Calculated properties

crystal & space group & case & experimental value & functional & remark & enthalpy of formation [eV per atom] \\
\hline
alpha-silicon nitride & - & - & formation enthalpy = -828.9 kJ/mol (α) & PBE & doubtful: it includes the strain energy of another functional's geometry & -1.09 \\
In2SeS & P-3m1 & - & - & PBE+D3(BJ) & - & -0.53 \\
Pt-Sn compound PtSn4 & Ccce & - & - & PBE & doubtful: it includes the strain energy of another functional's geometry & -0.26 \\
Sb2SeTe2 & R3m & 2D form, 1-layer & - & r²SCAN+D3(BJ) & doubtful: it includes the strain energy of another functional's geometry & -0.10 \\
bismuth ferrite (BiFeO3) & R3c & - & - & r2SCAN & not the ground state; doubtful: it includes the strain energy of another functional's geometry & -1.40 \\
In2Ga & Fmmm & - & - & PW91 & doubtful: it includes the strain energy of another functional's geometry & 0.05 \\
chalcopyrite magnesium silicon arsenide & - & - & - & r2SCAN & - & -0.42 \\
Al2In4As5P & P1 & - & - & MS2 & doubtful: it includes the strain energy of another functional's geometry & -0.34 \\
Ga2Al4P2Sb3As & P1 & - & - & PBEsol & - & -0.27 \\
rock-salt scandium monoselenide & - & - & - & PBE & doubtful: it includes the strain energy of another functional's geometry & -1.59 \\
Mg2CdSe2S & Cmc21 & - & - & MACE-MPA-0 (machine-learned potential) & - & -1.08 \\
YCBr & C2/m & - & - & PBE+D3(BJ) & - & -1.26 \\
La2WO6 & R-3 & - & La2WO6 (phase not stated): formation enthalpy = -2807 kJ/mol & r2SCAN & doubtful: it includes the strain energy of another functional's geometry & -3.11 \\
WMo2AlN4 (tungsten molybdenum aluminum nitride) & Cm & - & - & r²SCAN+SOC & doubtful: it includes the strain energy of another functional's geometry & -0.48 \\
TiNbGeSi3 & C222 & - & - & r²SCAN+D3(BJ)-ATM & - & -0.51 \\
BaZnOSe & Pm & - & - & r2SCAN & - & -1.87 \\
ordered In0.5Al0.5S0.5Se0.5 & Pm & - & - & PBE+rVV10L & doubtful: it includes the strain energy of another functional's geometry & -0.62 \\
hexagonal gallium telluride & P63/mmc & 2D form, 1-layer & - & PBE+D3(BJ) & - & -0.25 \\
Cd2NF & R-3m & - & - & AM05 & - & -0.56 \\
scotlandite (lead sulfite) & - & - & PbSO3 (phase not stated): formation enthalpy = -669.9 kJ/mol, or -1.389 eV/atom (298 K) & LDA & doubtful: it includes the strain energy of another functional's geometry & -1.61 \\
4H-silicon carbide & - & - & formation enthalpy = -66.6 kJ/mol (4H) & LDA & doubtful: it includes the strain energy of another functional's geometry & -0.28 \\
ordered Sb2S1.5Te0.25Se1.25 & Pm & - & - & r²SCAN+D3(BJ) & - & -0.31 \\
ordered In0.5Ga0.5Bi & P-4m2 & - & - & PBEsol & - & 0.03 \\
titanium diantimonide (TiSb2) & I4/mcm & - & - & LDA & doubtful: it includes the strain energy of another functional's geometry & -0.44 \\
ordered GaTe0.5Se0.5 & P3m1 & 2D form, 1-layer & - & r2SCAN & doubtful: it includes the strain energy of another functional's geometry & -0.53 \\
MgCuO2 (magnesium copper oxide) & Amm2 & - & - & PBEsol & - & -1.61 \\
ordered Mg0.25Cd0.25Zn0.125Hg0.375Te & Cm & - & - & r2SCAN & - & -0.54 \\
ordered Cd0.5Hg0.5S & R3m & - & - & LAK & doubtful: it includes the strain energy of another functional's geometry & -0.48 \\
InGaP2 & Amm2 & - & - & PBE+D3 & doubtful: it includes the strain energy of another functional's geometry & -0.33 \\
Sc4AlN5 & C2/m & - & - & SevenNet-0 (machine-learned potential) & - & -1.77 \\
Ga3PSb2 & I-4m2 & - & - & PBEsol+D3 & doubtful: it includes the strain energy of another functional's geometry & -0.15 \\
MgCd2Zn3O6 (magnesium cadmium zinc oxide) & P31m & - & - & PBEsol & - & -1.49 \\